| Compound | Symmetry | Case | Functional | Remark | ⁶⁹Ga principal hyperfine coupling constant (smallest in magnitude) [MHz] | Intermediate-magnitude principal value of the ⁶⁹Ga hyperfine tensor [MHz] | ⁶⁹Ga A-tensor eigenvalue of largest magnitude [MHz] |
|---|---|---|---|---|---|---|---|
| wurtzite GaN | P63mc | interstitial F next to interstitial F, charge -1, spin 1/2, about Cs symmetry, nucleus: Ga with 4 N at 1.96 to 1.97 Å, 1.96 Å from the atom with the most spin | DFT-HSE06 | the isotropic part lacks core polarization | -51.9 | -53.7 | -55.3 |